| Compound | Case | Theory | Remark | Result |
|---|---|---|---|---|
| α-cristobalite SiO2(101) slab terminated by 4.9 single Si–OH groups per nm² of surface | etch step (*O)3SiF + HF(g) + iPrOH(g) → (*O)2SiF2 + *OH + CH3(CH(CH3)(OH))(g) (HF breaking the Si-O back bond, with iPrOH as the proton's relay), 1.63 nm² cell | HSE06-D3(BJ)//r²SCAN+rVV10 with a CCSD(T) cluster correction | r2SCAN+rVV10 missed its lab check on barriers; a higher saddle may lie on the way; a lower path may exist | activation barrier (from the adsorbed state) 1.59 eV; transition-state energy (relative to the separated reactants) 0.28 eV; reverse barrier (from the adsorbed products) 0.80 eV |
| otherwise clean (2×1)-Si(001) with a lone Ge atom right below the active site | reaction Cl* + H* → HCl(g) (recombinative desorption) at the two atoms of one dimer (Si-Cl and Si-H), 2.36 nm² cell | rev-vdW-DF2//r²SCAN+rVV10 | r2SCAN+rVV10 missed its lab check on barriers; a lower path may exist; no saddle was found | activation barrier 2.65 eV; overall barrier (largest rise from any state to a later one, desorption included) 2.65 eV |
| OH-covered Cu2O(100) (5.6 bridging OH per nm²), a model for native Cu oxide | reaction WCl5 → WCl4* + Cl* (with one of the surface's O pulled off it and onto the W, so that the unit has no bond to the surface), 1.43 nm² cell | optB88-vdW//r²SCAN+rVV10 | r2SCAN+rVV10 missed its lab check on barriers; a lower path may exist; a lower, reacted state exists; an electron probably moves on adsorption; includes a rearrangement of the surface | activation barrier (from the adsorbed state) 0.24 eV |
| AlN(0001) with every outermost Al atom capped, 75% by NH2 and 25% by NH3 | reaction AcOH → C2H3O2* + H* (AcOH = acetic acid), 1.00 nm² cell | optB88-vdW//r²SCAN+rVV10 | r2SCAN+rVV10 missed its lab check on barriers; the polar slab has an unscreened field | activation barrier (from the adsorbed state) 0.01 eV; transition-state energy (relative to the separated reactants) -0.60 eV |
| bare 4H-SiC(11-20) | etch step CH3F(g) → CH3 (on 1 Si) + F (on 1 Si) (CH3F breaking its C-F bond), 1.07 nm² cell | r²SCAN+rVV10 | not checked against measurements; a lower path may exist; a spin crossing wasn't calculated | activation barrier (from the adsorbed state) 0.63 eV; transition-state energy (relative to the separated reactants) -0.17 eV |
| W(110) at a terrace loading of 3.5 I/nm² | etch step *WI3 + *I → WI4(g) (the W is an adatom, and takes I from the terrace), 1.13 nm² cell | rev-vdW-DF2//r²SCAN+rVV10 | not checked against measurements; other bonds change too | activation barrier 0.30 eV; reverse barrier (from the adsorbed products) 0.04 eV |
| strained Si(001)-2x1:H (+3.0% in-plane, negative for compression) | reaction Si2H6(g) + H* → SiH3* + SiH4(g) (exchange with a surface group; the molecule's Si atom gives one of its own H atoms to the leaving group, and takes the surface's) at a surface Si atom, 2.51 nm² cell | HSE06-D3(BJ)//r²SCAN+rVV10 | not checked against measurements | activation barrier (from the adsorbed state) 1.86 eV; transition-state energy (relative to the separated reactants) 1.30 eV; reverse barrier (from the adsorbed products) 2.01 eV; overall barrier (largest rise from any state to a later one, desorption included) 1.86 eV |
| otherwise clean Si(001)-2×1 with one Ga atom replacing the atom at the nearest equivalent top site not bonded to the site | reaction Cl* + H* → HCl(g) (recombinative desorption) at neighbouring atoms of two dimers in one row (Si-Cl and Si-H), 2.36 nm² cell | rev-vdW-DF2//r²SCAN+rVV10 | r2SCAN+rVV10 missed its lab check on barriers; the saddle may be that of another motion | activation barrier 2.11 eV; reverse barrier (from the adsorbed products) 0.12 eV; overall barrier (largest rise from any state to a later one, desorption included) 2.36 eV |